Formula	Symmetry	Functional	Computed bandgap energy [eV]
C24H20AlCl4P	No. 82	r2SCAN+rVV10	4.13